Simulation summary

[ωB97X-D3(BJ)] gaseous SiH3(vinyl)⁺, doublet, cation of: vinylsilane: Hirshfeld spin population on the ethenyl ligand = 0.88